WMo₃Te₂Se₆ [#156] was studied in r²SCAN+rVV10, where its electron effective mass in the ab plane equals 0.52 mₑ.
Within r2SCAN meta-GGA, MoIrPt [Imm2] is found to have a volume per atom of 14.9 Å^3/atom.